First-principles data

BEEF-vdW predicts that CsAuTe (cesium gold telluride) (space group Cmcm) has a hole mass (harmonic mean over directions) of 0.803 m_e.

GGA-PBEsol predicts that Cs₄NaLi₃Se₄ (cesium sodium lithium selenide) (space group I-42m) has a hole mass (harmonic mean over directions) of 0.974 m_e, a shear modulus (Hill average) of 11.75 GPa, a Young's modulus (Hill average) of 29.59 GPa, a highest zone-centre vibration of the computed cell of 322.6 cm⁻¹, an energy of mixing from CsNaSe and CsLiSe in the P4/nmm structure of 11.15 meV/atom and a Poisson's ratio (Hill average) of 0.259.

r²SCAN gives RbKSe₅ (rubidium potassium selenide) (space group Cm) a hole mass (harmonic mean over directions) of 0.504 m_e, a shear modulus (Hill average) of 10.10 GPa, a Young's modulus (Hill average) of 25.66 GPa, a Poisson's ratio (Hill average) of 0.270 and a longitudinal speed of sound in a polycrystal of 2.816 km/s.

GGA-PBEsol gives NaSnIrH₆ (sodium tin iridium hydride) (space group P3m1) a hole mass (harmonic mean over directions) of 0.681 m_e, a shear modulus (Hill average) of 4.35 GPa, a Young's modulus (Hill average) of 12.28 GPa, an elastic constant C11 of 49.52 GPa and an elastic constant C12 of 34.67 GPa.

GGA-PBEsol gives Al3P2As (space group Pmn21) a hole mass (harmonic mean over directions) of 0.396 m_e, a shear modulus (Hill average) of 43.72 GPa, a Young's modulus (Hill average) of 111.3 GPa, a Poisson's ratio (Hill average) of 0.273 and a Vickers hardness (empirical estimate) of 6.602 GPa.

r²SCAN gives LiLaSTe (space group P3m1) a hole mass (harmonic mean over directions) of 0.584 m_e.

GGA-PBEsol predicts that CaTa₂O₆ (calcium tantalum oxide) (space group P4/mmm) (remark: doubtful) has a hole mass (harmonic mean over directions) of 1.462 m_e.

r²SCAN predicts that MgZnSiS₄ (space group Imma) has a hole mass (harmonic mean over directions) of 0.596 m_e, a highest zone-centre vibration of the computed cell of 467.7 cm⁻¹ and an energy of mixing from Mg2SiS4 and Zn2SiS4 in the Fd-3m structure of 3.521 meV/atom.

r²SCAN gives In₂GaAlSbP₃ (space group P1) a hole mass (harmonic mean over directions) of 0.190 m_e, a highest zone-centre vibration of the computed cell of 415.7 cm⁻¹ and an energy of mixing from In2GaAlP4 and In2GaAlSb4 in the I-4 structure of 36.75 meV/atom.

r²SCAN gives AgBi₃O₆ (silver bismuth oxide) (space group P2/m) (remark: doubtful) a hole mass (harmonic mean over directions) of 2.787 m_e.

GGA-PBEsol predicts that Ba2Al3InSe4Te4 (space group Pm) has a hole mass (harmonic mean over directions) of 0.658 m_e, a shear modulus (Hill average) of 13.33 GPa, a Young's modulus (Hill average) of 34.03 GPa, a highest zone-centre vibration of the computed cell of 382.2 cm⁻¹, an energy of mixing from BaAl2Se2Te2 and BaIn2Se2Te2 in the Cccm structure of 4.593 meV/atom and a Poisson's ratio (Hill average) of 0.276.

r²SCAN gives In₂CrN₃ (indium chromium nitride) (space group C2/m) (remark: doubtful) a hole mass (harmonic mean over directions) of 0.598 m_e.

r2SCAN+D4 gives Mg₃Zn₂Se₅ (magnesium zinc selenide) (space group C2/m) a hole mass (harmonic mean over directions) of 0.439 m_e.

HLE17 gives Cu₂InGaO₄ (copper indium gallium oxide) (space group P2/m) (remark: doubtful) a hole mass (harmonic mean over directions) of 1.695 m_e.

TPSS gives AlNbO₄ (aluminum niobium oxide) (space group Pnc2) a hole mass (harmonic mean over directions) of 2.021 m_e.

optB88-vdW gives ScLuTe₃ (scandium lutetium telluride) (space group Cmc2₁) a hole mass (harmonic mean over directions) of 0.369 m_e.

GGA-PBEsol predicts that CaSnTi₂O₆ (calcium tin titanium oxide) (space group Amm2) has a hole mass (harmonic mean over directions) of 1.157 m_e, a shear modulus (Hill average) of 48.79 GPa, a Young's modulus (Hill average) of 124.2 GPa, a Poisson's ratio (Hill average) of 0.273 and a longitudinal speed of sound in a polycrystal of 5.816 km/s.

r²SCAN gives CdZn3GeO6 (space group R3m) (remark: doubtful: the gap is so narrow that the bands may be inverted) a hole mass (harmonic mean over directions) of 0.388 m_e.

GGA-PBEsol predicts that BaSiS3 (space group C2/m) (remark: doubtful) has a hole mass (harmonic mean over directions) of 1.154 m_e.

rVV10 gives Cd₅HgS₄Se₂ (space group C2) a hole mass (harmonic mean over directions) of 0.760 m_e, a shear modulus (Hill average) of 17.43 GPa, a Young's modulus (Hill average) of 44.76 GPa, a highest zone-centre vibration of the computed cell of 306.2 cm⁻¹, an energy of mixing from Hg3S2Se and Cd3S2Se in the C2 structure of 6.051 meV/atom and a Poisson's ratio (Hill average) of 0.284.

mTASK gives C₆N₆O₃ (space group P6₃/m) (remark: doubtful) a hole mass (harmonic mean over directions) of 8.771 m_e.

WC gives BaCa₂Bi₂ intermetallic (space group P-3m1) a hole mass (harmonic mean over directions) of 0.317 m_e.

GGA-PBEsol gives Lu4Se3O4 (space group Amm2) (remark: doubtful) a hole mass (harmonic mean over directions) of 0.148 m_e.

GGA-PBEsol gives GaAl₃As₃Sb (space group R3m) a hole mass (harmonic mean over directions) of 0.160 m_e, a shear modulus (Hill average) of 36.86 GPa, a Young's modulus (Hill average) of 93.19 GPa, an elastic constant C11 of 121.2 GPa and an elastic constant C12 of 41.19 GPa.

HSE predicts that Al5InSbAs5 (space group Cm) has a hole mass (harmonic mean over directions) of 0.248 m_e, a highest zone-centre vibration of the computed cell of 386.8 cm⁻¹ and an energy of mixing from In6SbAs5 and Al6SbAs5 in the Cm structure of 8.341 meV/atom.

TASK predicts that BaTa2O6 (space group P-31m) has a hole mass (harmonic mean over directions) of 1.164 m_e.

BEEF-vdW predicts that K2LiScBr6 (space group I4/m) has a hole mass (harmonic mean over directions) of 1.836 m_e.

r²SCAN gives Sc₂In₂Al₃N₇ (scandium indium aluminum nitride) (space group R3m) a hole mass (harmonic mean over directions) of 0.646 m_e.

LMBJ predicts that Mg₃HgSe₄ (magnesium mercury selenide) (space group P-43m) has a hole mass (harmonic mean over directions) of 0.553 m_e.

AK13 gives TiSi4C5 (space group P3m1) (remark: doubtful) a hole mass (harmonic mean over directions) of 0.698 m_e.

r2SCAN+D3(BJ) predicts that Si₂SeS₃ (space group P-3m1) has a hole mass (harmonic mean over directions) of 0.507 m_e, a highest zone-centre vibration of the computed cell of 553.7 cm⁻¹ and an energy of mixing from SiS2 and SiSe2 in the P-3m1 structure of 11.94 meV/atom.

HSE06+D3(BJ) gives MgBi₂F₁₂ (magnesium bismuth fluoride) (space group P-1) (remark: doubtful) a hole mass (harmonic mean over directions) of 4.004 m_e.